DFT results

[DFT-PBEsol] Pd(111) substrate with a pseudomorphic Mo coating (remark: the same calculation in r2SCAN+rVV10 missed its lab check on wetting): ΔE per atom for adding monolayer 1 from unstrained bulk metal (< 0 for wetting) = 0.50 eV, ΔE_f (ML 2) per atom vs. unstrained bulk metal = 0.24 eV, ΔE_f (ML 3) per atom vs. unstrained bulk metal = 0.34 eV, surface energy change Δγ at 1 ML, with the film metal referenced to its bulk = 1.22 J/m^2, average energy per atom to desorb the whole first monolayer as free atoms = 6.62 eV, overlayer-to-subsurface energy difference per atom, E_sub − E_surf, for the first ML capped by one substrate layer = -0.86 eV
[transition-state theory on HSE06-D3(BJ)//r2SCAN+rVV10] amorphous TiO2 with 4.1 OH per nm², reaction O-H* + Si(nPr)(OMe)3 → O-Si(nPr)(OMe)2* + MeOH (Si(nPr)(OMe)3 = trimethoxy(propyl)silane), 1.46 nm² cell, gas at 10 Pa (remark: r2SCAN+rVV10 missed its lab check on sticking probabilities; one patch of a glass that a learned potential made; the saddle covers only part of the step; the saddle may be that of another motion; with estimated vibrations): log10 of the net turnover frequency in s⁻¹ at 150 °C, neglecting competing reactions = 3.3, log10 of the net turnover frequency in s⁻¹ at 250 °C, neglecting competing reactions = 2.0, log10 of the net turnover frequency in s⁻¹ at 350 °C, neglecting competing reactions = 0.8, log10 of the net turnover frequency in s⁻¹ at 450 °C, neglecting competing reactions = -0.1
[ωB97X-D3(BJ)] gas-phase oxidative addition Ir(C2H4)(acac) + H2O → IrH(C2H4)(acac)(OH), acac: acetylacetonate: net atomic charge of Ir in the product from Hirshfeld population analysis = 0.30 e
[B3LYP-D4/C-PCM] the first intermediate in the aqueous cleavage of the Si-N bond of Si(OH)2F-NHSiH3 (a cluster model of silicon nitride) by water, 3 further explicit waters, in pure water, associative path; at this point: adduct: Si-N bond distance (bond to the leaving group) = 1.723 Å
[r2SCAN+rVV10] bare molybdenum(110), bis(ethylcyclopentadienyl)ruthenium adsorbed on a full inhibitor layer of ethanol (bound by EtOH → C2H5O* + ½ H2; 5.9 per nm²), 1.54 nm² periodic slab model (remark: not checked against measurements): E_ads of the molecule (negative = bound) = -0.69 eV
[HSE06 on r2SCAN+rVV10 geometries] O-deficient, Fe-doped monoclinic HfO2 (P21/c), 18.8% of cation sites holding Fe and 4.69% of O sites empty for charge neutrality, stress-free, Hf26Fe6O61 SQS supercell, one configuration (remark: not checked against measurements): E − E_Pca2_1 = -81.9 meV per formula unit
[r2SCAN+rVV10//rev-vdW-DF2] dissociation of adsorbed SiH3Cl into adsorbed SiH2Cl and H on Ni/Si-terminated NiSi(111) at a preadsorbed Si coverage of 2.6 nm⁻², periodic surface cell of 1.16 square nanometres (remark: the same calculation in rev-vdW-DF2 missed its lab check on clean surfaces' barriers; the clean surface's value is doubtful; it binds differently on the clean surface): TS energy shift, covered minus clean surface, gas-referenced = 0.18 eV
[DFT-r2SCAN] amorphous InGaZnO4, O atom (bonded to 2 In and 1 Ga; 3.49 Å from the defect) at an O vacancy holding one H (charge -1; as H on metal; the missing O was bonded to 3 In and 1 Ga; nearest metals In at 1.6 Å, In at 1.8 Å, In at 2.2 Å, Zn at 3.5 Å and Ga at 3.6 Å) (remark: not checked against measurements; a learned potential made the glass; metals trap two of the electrons, and in HSE06 such forms are almost never as stable as charge +1; without the cell's charged background, about 0.2 eV higher per unit of positive charge; with the core hole its sign may differ): initial-state O 1s binding energy relative to the average for oxygen in the defect-free film = -0.17 eV, initial-state O 1s core-level shift (CLS) from the same atom's binding energy in the pristine structure = -0.02 eV
[transition-state theory on rev-vdW-DF2//r2SCAN+rVV10] amorphous Al2O3 with 7.2 OH per nm², bis(cyclopentadienyl)dihydridomolybdenum adsorbed on a full inhibitor layer of acetic acid (bound by AcOH + OH* → C2H3O2* + H2O; 5.4 per nm²), less one molecule per cell,, 1.11 nm² cell, gas at 10 Pa (remark: not checked against measurements; one patch of a glass that a learned potential made; the reference layer relaxed to a lower form; the slab has a lower form; with estimated vibrations): base-10 logarithm of the equilibrium fractional coverage of the intact adsorbate at 250 °C, without reactions = -7.5
[optB88-vdW//rev-vdW-DF2] the reaction AlH3(N(CH3)3)* → AlH2(N(CH3)3)* + H* on Ir(111) precovered with 11.6 Al per nm², 1.03 nm² cell (remark: the same calculation in rev-vdW-DF2 missed its lab check on clean surfaces' barriers; the surface itself rearranges; the search may have missed a lower arrangement of the layer; no saddle, as the path falls straight to the products; the top lies below the separated reactants or products): E_max(proposed path) − E(gas-phase reactant) = -1.44 eV
[DFT-r2SCAN] a-InZnO (In:Zn = 1:3), Zn atom (bonded to 4 O; to 5 O without the defect; 3.71 Å from the defect) at an O vacancy (charge +2; the missing O was bonded to 1 In and 3 Zn; nearest metals Zn at 2.1 Å, In at 2.2 Å, Zn at 2.3 Å, Zn at 2.4 Å and In at 3.4 Å) (remark: such values missed their lab check; a learned potential made the glass; includes a lasting rearrangement of the glass): ⁶⁷Zn quadrupole coupling C_Q (eQV_zz/h) = 20.6 MHz, η (EFG) = 0.81
[PBEsol (partly with r2SCAN force constants) + T-matrix and Boltzmann transport] zincblende Ge0.5Si0.5, La_{Ge}, ordered model, q = -1, La relaxed off-site, interstitial–vacancy-like geometry, without phonon–carrier scattering (remark: the same calculation in r2SCAN missed its lab check on dopants that give free carriers; rough, as it's largely extrapolated to long waves; from a small supercell, whose images affect the defect strongly; the real, disordered material conducts heat much less well; rough, as an atom is too loosely held to be harmonic): phonon thermal conductivity at room temperature and a defect density of 1 × 10²¹ cm⁻³ = 5.82 W/m·K